Calculated properties

When a surface Mo atom (bonded to 10 Mo, and to Cl of the adsorbate; 0.1 Å above the adsorbate-free surface's top heavy atom; one of 4 alike) beside intact adsorbed TaCl5 on bare Mo(110) (coverage 0.89 per nm²) is calculated with RPBE ΔSCF on r2SCAN+rVV10 geometries (remark: its lab check passed, but had no case like this; at best metastable, as a reacted form is lower), the Fermi-referenced Mo 3d5/2 XPS binding energy calibrated to a single measured peak is 227.73 eV and the Mo 3d5/2 BE shift from the substrate signal is -0.16 eV.